Computed values

Calculations on PtPdCu2(1 1 0) surface (space group Fm-3m, cubic) (8.4 Å film) with DFT-PBEsol yield a γ_surf of 1.83 J/m².